{"formula": "aqueous reaction Zn(OH)(H2O)2-OIn(OH)2(H2O) + HCl (Zn-O scission, cluster model of In, Ga, Zn or Sn oxide, e.g. IGZO, ITO)", "case": "with 3 extra waters treated explicitly, 1 mol L⁻¹ preassembled etchant, metal first coordinates the incoming group", "xc": "r2SCAN-D4/SMD//B3LYP-D4", "remark": "this method missed its lab check; includes the metal's uptake of water; the metal may hold too few waters; forms with a further bridge, which can be much lower, were left out", "Gibbs free energy of association of the separated reactants into the reactant complex at 25 °C [kJ mol⁻¹]": -74.9, "ΔG of TS1 for Zn-Cl bond formation at 25 °C with respect to the separate reactants [kJ mol⁻¹]": -64.7, "Gibbs free energy change from the separated reactants to the bond-intact intermediate bearing a new non-water ligand on the metal center at 25 °C [kJ mol⁻¹]": -103.6, "free energy of the second transition state with respect to the isolated reactants, Zn–O bond making and Zn–O bond breaking, 25 °C [kJ mol⁻¹]": -61.2, "ΔG_PC relative to isolated reactants (T = 25 °C) [kJ mol⁻¹]": -89.7}
{"formula": "Si(111)-(2×2) with adatoms, clean", "case": "reaction Si3H8(g) → SiH(SiH3)2* + H* (dissociative adsorption; SiH(SiH3)2 goes to the Si adatom and H to the Si rest atom) at an adatom and the nearest rest atom (bare Si and bare Si), 1.54 nm² surface cell", "xc": "transition-state theory on r2SCAN+rVV10", "remark": "this method missed its lab check on barriers", "base-10 logarithm of the forward reaction rate (s⁻¹ per vacant site) for the gaseous reactant at 1 Torr and 400 °C": 0.1, "base-10 logarithm of the forward reaction rate (s⁻¹ per vacant site) for the gaseous reactant at 1 Torr and 600 °C": 0.5, "base-10 logarithm of the forward reaction rate (s⁻¹ per vacant site) for the gaseous reactant at 1 Torr and 800 °C": 0.7, "base-10 logarithm of the forward reaction rate (s⁻¹ per vacant site) for the gaseous reactant at 1 Torr and 1000 °C": 0.9, "log10 of the rate constant (s⁻¹) for reaction from the adsorbed state at 400 °C": 8.0, "log10 of the rate constant (s⁻¹) for reaction from the adsorbed state at 600 °C": 8.9}
{"formula": "Nb segregant at the Ta-terminated Cu(111)/WC-type TaN(0001) coincidence interface", "case": "solute occupying the most compressed Cu site, one per 0.66 nm², surface cells matched 4:3, rotated by 30°, TaN strained -0.6% and -0.6%", "xc": "r2SCAN", "remark": "not checked against measurements; an idealized interface, with no sites tried inside the TaN", "segregation energy relative to a substitutional site in bulk Cu (negative = favorable segregation) [eV]": -0.24}
{"formula": "monoclinic ZrO2", "sg": "P21/c", "case": "N on O's site next to interstitial F, charge -1, spin 1/2, on the O site with 3 Zr at a mean 2.09 Å, about C1 symmetry, nucleus: Zr with 6 O at 2.08 to 2.32 Å, 1 N at 2.12 Å and 1 F at 2.28 Å, 2.12 Å from the atom with the most spin", "xc": "HSE06", "remark": "this charge is never the stable one; the sign means little, as η is near 1", "C_Q(⁹¹Zr) [MHz]": 18.5, "η_EFG": 0.94}
{"formula": "SiC", "sg": "#186", "case": "Si_C at a 30° C-core Shockley partial on the (0001) basal plane, 4H polytype, Burgers vector 1/3⟨1-100⟩, line along ⟨11-20⟩, glide plane (0001), core structure: glide set, with its core atoms paired along the line, one defect per 12.3 Å of line", "xc": "r2SCAN", "d_NN(Si), bulk, q = 0 [Å]": 2.15, "Löwdin partial charge of Si in the bulk for the 0 charge state [e]": -0.21, "relaxation volume in the bulk, charge state 0 [Å³]": 15.7}
{"formula": "reaction Ir(EtCp)(chd)* → Ir(cyclo[CH2CHCHCHCHCH])(EtCp)* + H* on Ir(100)", "case": "chd: 1,3-cyclohexadiene", "xc": "harmonic transition-state theory on r2SCAN+rVV10//rev-vdW-DF2", "remark": "the same calculation in rev-vdW-DF2 missed its lab check on barriers; an adsorbate's ring lies on the surface, and has nearly left its metal", "log10(k_rev/s⁻¹) at 300 °C, per site at unit coverages": -31.1}
{"formula": "cobalt segregated at the Rh(111)∥TiN(001) coincidence interface", "case": "one impurity atom per 1.00 nm², near-coincidence match of 16:11 surface cells, in-plane rotation 4.3°, misfit accommodated by straining TiN 2.4% and -0.8%", "xc": "r2SCAN", "remark": "this method missed its lab check; an idealized interface, with no sites tried inside the TiN; the host has moments that may be an artifact", "effect of solute on work of separation, per solute atom, Rice-Wang (positive = cohesion-enhancing, negative = embrittling), TiN-side fracture surface carrying the solute [eV]": 2.50, "areal change in work of separation caused by the solute (negative if embrittling), solute on the TiN fracture surface [J/m2]": 0.40}
{"formula": "NH2/NH-terminated β-Si3N4(10-10) (4.5 NH2 nm⁻², 4.5 NH nm⁻²)", "case": "band of the scissor of NH2 bonded to Hf and Si (mixed with the scissor of NH2 bonded to Si; one mode per cell) at the reacting site after the step N-H* + Hf(NMe2)4 → N-Hf(NMe2)3* + HNMe2, 1.3 nm² supercell", "xc": "PBEsol", "remark": "such values missed their lab check in r2SCAN+rVV10; the product may have lower forms", "harmonic normal-mode frequency [1/cm]": 1511}